Calculated properties

| Crystal | Space group | System | Method | Remark | Result |
|---|---|---|---|---|---|
| YPdAuAg | I-4m2 | neutral Y-on-Ag antisite, 32-atom cell | TM | - | density of states within about 0.4 eV of the Fermi energy 0.486 states/eV per atom |
| S3 Ta2 | P6₃22 | Nb_Ta center (site 1 of 3), 1 out of 24 | TM | - | density of states within about 0.4 eV of the Fermi energy 0.453 states/eV per atom |
| Cu1 Ni1 Pt2 Ti2 Zn2 | P-4m2 | neutral V_Zn center, 32-atom host supercell | OFR2 | - | density of states within about 0.4 eV of the Fermi energy 0.711 states/eV per atom |
| Al1 Ni1 Pd1 Ti1 | F-43m | neutral V_Ti center, 32-atom host supercell | DFT-r2SCAN | - | density of states within about 0.4 eV of the Fermi energy 0.634 states/eV per atom |
| Cu1 In4 Pd15 | P4/mmm | neutral V_Pd center (site 6 of 6), 40-atom host supercell | r2SCAN+D3(BJ)-ATM | - | density of states within about 0.4 eV of the Fermi energy 0.719 states/eV per atom |
| Ti5TaAl6 | Cmmm | V substituting for Ti (next to 8 Al, 1 Ta and 3 Ti), 1 in 15 | optB88-vdW | - | density of states within about 0.4 eV of the Fermi energy 0.769 states/eV per atom |
| Co1 Nb1 Si2 Zr1 | I-4m2 | Al_Co center, 1 out of 5 | mBEEF | - | density of states within about 0.4 eV of the Fermi energy 0.573 states/eV per atom; spin polarization around the Fermi energy -2.35 %; net spin magnetization integrated over the cell 8.996 μ_B; highest spin moment of any atom 1.583 μ_B |
| keithconnite (Pd₂₀Te₇) | - | Mn_Pd center (site 3 of 4), 1 out of 20 | DFT-r2SCAN | - | density of states within about 0.4 eV of the Fermi energy 0.434 states/eV per atom; spin polarization around the Fermi energy -2.60 %; net spin magnetization integrated over the cell 4.567 μ_B; highest spin moment of any atom 4.368 μ_B |
| bcc Ta | - | Y_Ta center, doped with 6.25% yttrium | r2SCAN+SOC | - | density of states within about 0.4 eV of the Fermi energy 1.302 states/eV per atom |
| Cd1 Se1 Sn1 Te1 | R3m | neutral V_Te center, 28-atom host supercell | r2SCAN+D3(BJ) | - | density of states within about 0.4 eV of the Fermi energy 0.223 states/eV per atom |
| Co3Ni3Cu4 | P3m1 | Zn substituting for Ni (next to 6 Co and 6 Ni), 16.7% Zn | DFT-PBEsol | - | density of states within about 0.4 eV of the Fermi energy 0.828 states/eV per atom; spin polarization around the Fermi energy -41.80 %; net spin magnetization integrated over the cell 11.39 μ_B; highest spin moment of any atom 1.730 μ_B |
| Th3P4-type La₃S₄ | - | - | DFT-PBEsol | doubtful: the average over energy may be far from the value at the Fermi level itself, and can even change the other way | density of states within about 0.4 eV of the Fermi energy 0.645 states/eV per atom |
| S2 Se1 Si1 Y4 | P2/m | neutral V_S center (site 1 of 2), 32-atom host supercell | DFT-PBEsol | - | density of states within about 0.4 eV of the Fermi energy 0.350 states/eV per atom |
| Mo6 Ni1 Pt1 | P4/mmm | neutral V_Ni center, 32-atom host supercell | DFT-PBEsol | - | density of states within about 0.4 eV of the Fermi energy 0.897 states/eV per atom |
| Hf1 N2 Nb2 W1 | P4mm | - | SG4 | - | density of states within about 0.4 eV of the Fermi energy 0.677 states/eV per atom |
| Au | Im-3m | Sn_Au center, 1 out of 54 | TM | - | density of states within about 0.4 eV of the Fermi energy 0.313 states/eV per atom |
| B20 PtAl | P213 | Cu substituting for Al, 1 in 16 | DFT-PBEsol | - | density of states within about 0.4 eV of the Fermi energy 0.312 states/eV per atom |
| As2 Ca1 Pd1 | P2₁/m | - | rMGGAC | - | density of states within about 0.4 eV of the Fermi energy 0.335 states/eV per atom |
| Ba8 Bi5 Se1 | I-4 | neutral V_Bi center (site 1 of 2), 28-atom host supercell | optB88-vdW | - | density of states within about 0.4 eV of the Fermi energy 0.126 states/eV per atom |
| Ag5 Au2 Cu1 | I4/mmm | - | AM05 | - | density of states within about 0.4 eV of the Fermi energy 0.280 states/eV per atom |
| Ba5V5O14 | P-3m1 | F substituting for O (2-fold site), 1 in 14 | r2SCAN+rVV10 | - | density of states within about 0.4 eV of the Fermi energy 0.303 states/eV per atom; spin polarization around the Fermi energy 97.92 %; net spin magnetization integrated over the cell 8 μ_B; highest spin moment of any atom 1.761 μ_B |
| Nb5 Ta2 | I4/mmm | - | r2SCAN+SOC | - | density of states within about 0.4 eV of the Fermi energy 1.355 states/eV per atom |
| Ir1 Ni1 O4 | I4₁md | N_O center (next to 2 Ir and 1 Ni), 1 out of 16 | DFT-PBEsol | - | density of states within about 0.4 eV of the Fermi energy 0.598 states/eV per atom; spin polarization around the Fermi energy -0.71 %; net spin magnetization integrated over the cell 1.417 μ_B; highest spin moment of any atom 0.369 μ_B |
| B2 RhGa | Pm-3m | neutral Rh vacancy, 32-atom cell | vdW-DF2 | - | density of states within about 0.4 eV of the Fermi energy 0.372 states/eV per atom |
| Ir2 Rh1 | Immm | Co_Rh center, 1 out of 9 | DFT-PBEsol | - | density of states within about 0.4 eV of the Fermi energy 1.043 states/eV per atom; spin polarization around the Fermi energy 0.45 %; highest spin moment of any atom 0.429 μ_B |
| AgSnBi | F-43m | Au substituting for Ag, 25% Au | DFT-HSE06 | doubtful | density of states within about 0.4 eV of the Fermi energy 0.352 states/eV per atom |
| Cu2 In1 Pd1 | P4/mmm | Pt_Cu center, 1 out of 16 | DFT-HSE06 | - | density of states within about 0.4 eV of the Fermi energy 0.285 states/eV per atom |
| Mo1 Nb1 S2 Se2 | Imm2 | I_S center (next to 3 Nb), doped with 25% iodine | optB88-vdW | - | density of states within about 0.4 eV of the Fermi energy 0.298 states/eV per atom |
| Al1 C1 Y1 | Cmcm | - | DFT-r2SCAN | - | density of states within about 0.4 eV of the Fermi energy 0.133 states/eV per atom |
| Mo3 Ta2 Ti1 | P4/mmm | neutral V_Mo center (next to 8 Ta), 24-atom host supercell | mBEEF | - | density of states within about 0.4 eV of the Fermi energy 1.148 states/eV per atom |
| GdSn3 | P4/mmm | La substituting for Gd, 1 in 8 | LDA (VWN) | - | density of states within about 0.4 eV of the Fermi energy 0.879 states/eV per atom; spin polarization around the Fermi energy -6.02 %; net spin magnetization integrated over the cell 6.745 μ_B; highest spin moment of any atom 6.868 μ_B |
| AuCu3 | P63/mmc | - | DFT-PBEsol | - | density of states within about 0.4 eV of the Fermi energy 0.326 states/eV per atom |